Simulation summary

| Formula | System | Functional | Remark | Calculated bandgap (counting any defect levels) [eV] |
|---|---|---|---|---|
| hexagonal AlN (layered, sheets fixed flat) with an average Y cation-site occupancy of 8.33% and the dopants in successively filled adjacent layers perpendicular to c | relaxed lattice, Al44Y4N48 simulation cell | HSE06 on r2SCAN+rVV10 geometries | this method missed its lab check | 3.8 |